Computed values

Formula	Space group	System	Theory	Result	lab value
HfTaSe4	P2/m	scheme: MBD-FI, parts: layers	HSE06+MBD-FI (on r²SCAN+rVV10's structures)	E_exf (HSE06+MBD-FI) 18.4 meV Å⁻²	-
monoclinic Ga2S3	Cc	carriers: holes	HSE06 with spin-orbit coupling where it matters, at 300 K	density of states effective mass of holes calculated with the HSE06 hybrid functional 2.24 m0	-
NaMgP	P4/nmm	-	DFT-HSE06	theoretical bandgap 2.42 eV	-
Fe3Co4Ga	Im-3m	-	DFT-r2SCAN	net spin moment 1.86 μ_B/atom	-
protoenstatite (magnesium metasilicate)	-	-	DFT-r2SCAN	ΔHf -3.06 eV per atom	formation enthalpy = -3086.2 kJ/mol for Mg2Si2O6 (protoenstatite, 298 K)
Ca3Ba2Rb2H12	No. 148	(01-15) face	DFT-r2SCAN	specific surface energy 0.44 J/m^2	-
GeSe	R-3m	-	r²SCAN+rVV10	net spin moment 0.00 μ_B/atom	-
PbNd3Sb4Se4S8	P1	-	r²SCAN+rVV10	ΔHf -1.06 eV per atom	-
Cd6ZnS7HCl	No. 6	-	r²SCAN+rVV10	net spin moment 0.00 μ_B/atom	-
IrScTe	No. 216	-	DFT-r2SCAN	incompressibility 133 GPa	-
Ge2NbN2	No. 194	-	DFT-r2SCAN	net spin moment 0.00 μ_B/atom	-
BeCu2GeSe4	No. 82	-	r²SCAN+rVV10	theoretical bandgap 0.64 eV	-
La3YMg2Te2Se6	P21/c	-	DFT-r2SCAN	incompressibility 29 GPa	-
Al11Rb3O18	No. 12	-	r²SCAN+rVV10	incompressibility 105 GPa	-
Zr2PS2	No. 166	-	r²SCAN+rVV10	modulus of elasticity in shear 32 GPa; modulus of elasticity 79 GPa	-
Ta2Sc4C5	No. 12	-	DFT-r2SCAN	volumetric mass density 6.81 g/cm^3; energy above the convex hull of competing phases 42 meV atom⁻¹; E_coh 7.12 eV per atom; DOS at the Fermi level 0.18 per eV per atom	-